[Sr(C2H5O7P2)(H2O)7]⁻ anion in water, dodecahedral, singlet, ligand bound by 1 phosphoryl O, protonated at alcohol O and phosphoryl O; ligand, in any protonation state: 1-hydroxyethane-1,1-diphosphonate by ωB97M-V/SMD//B3LYP-D4 with no outer waters -> IAO-derived charge on the strontium atom 1.78 e, net IAO charge of the 1-hydroxyethane-1,1-diphosphonate ligand -2.62 e, average H2O ligand charge (IAO) -0.02 e, intrinsic atomic orbital (IAO) charge of the most positive hydrogen 0.424 e